Computed values

When Zn$_{25}$Fe$_2$Se$_{27}$ [R3m, #160] (far configuration) is calculated with DFT-r2SCAN, the d$_{min}$(Fe–Fe) is 6.941 Å.
We ran DFT-r2SCAN on Mg$_2$FeCu$_7$In$_2$ [Pm, #6] (far configuration) and found that its d$_{min}$(Fe–Fe) is 4.951 Å.